| formula | symmetry | system | theory | result |
|---|---|---|---|---|
| Ag<sub>2</sub>CdSiSe<sub>2</sub>Te<sub>2</sub> | C2, No. 5 | - | r²SCAN | average electron effective mass 0.11 m₀ |
| SrAl2S4 | I422 | - | GW (G0W0 from r²SCAN) | computed electronic band gap 5.74 eV |
| MoV2C2 | R-3m | - | PBEsol | lowest zone-center optical phonon frequency (negative if imaginary) 175.6 cm^-1; basal-plane resistivity due to electron-phonon scattering at 300 K 33.73 μΩ·cm; phonon-limited resistivity along the c axis at 300 K 26.56 μΩ·cm; total EPC strength λ 1.017; average distance an electron travels between collisions at 300 K 2.617 nm |
| NaDyS2 | R-3m | +1% biaxial strain in the (11-20) plane | MACE-MPA-0 (machine-learned potential) | total energy per atom referenced to zero strain 1.252 meV atom⁻¹; direction-averaged in-plane stress σ<sub>ip</sub> (positive for tension) 0.855 GPa |